First-principles data

Al2NbN4H2 (space group No. 194); r2SCAN meta-GGA; shear modulus μ 52 GPa; Young's modulus (Y) 127 GPa
Hf12Be4PbSi8Te4 (space group No. 12); r2SCAN+rVV10; shear modulus μ 43 GPa; Young's modulus (Y) 111 GPa
GaTi14Sn4RuO40 (space group No. 2); r2SCAN meta-GGA; shear modulus μ 100 GPa; Young's modulus (Y) 257 GPa
cuprous chromite (space group No. 194); r2SCAN+U; shear modulus μ 57.4 GPa; Young's modulus (Y) 155 GPa
Li2Mg3Ni2AlO8 (space group No. 2); r2SCAN+U; shear modulus μ 114 GPa; Young's modulus (Y) 278 GPa
Fe5Co4Si (space group No. 65); r2SCAN meta-GGA; shear modulus μ 114 GPa; Young's modulus (Y) 287 GPa
RbBaZnIO6 (space group No. 216); r2SCAN meta-GGA; shear modulus μ 33 GPa; Young's modulus (Y) 91 GPa
Sc23MoSe24S24 (space group P1); r2SCAN meta-GGA; shear modulus μ 31 GPa; Young's modulus (Y) 78 GPa
HgSb2 (space group P-3m1); r2SCAN+rVV10; shear modulus μ 17 GPa; Young's modulus (Y) 43 GPa
ZrSeS (space group F-43m); r2SCAN+rVV10; shear modulus μ 28 GPa; Young's modulus (Y) 70 GPa
Mg3W2O10 (space group P-1); r2SCAN+U; shear modulus μ 58 GPa; Young's modulus (Y) 151 GPa
YFe3Co2 (space group No. 191); r2SCAN meta-GGA; shear modulus μ 65 GPa; Young's modulus (Y) 168 GPa
NbMn2Co4Bi4 (space group No. 123); r2SCAN meta-GGA; shear modulus μ 28 GPa; Young's modulus (Y) 74 GPa
Mg3Al2As4 (space group No. 164); r2SCAN+rVV10; shear modulus μ 25 GPa; Young's modulus (Y) 65 GPa
BaMgSi (space group P4/nmm); r2SCAN meta-GGA; shear modulus μ 26 GPa; Young's modulus (Y) 62 GPa
Sn4B2O11 (space group No. 3); r2SCAN meta-GGA; shear modulus μ 73 GPa; Young's modulus (Y) 193 GPa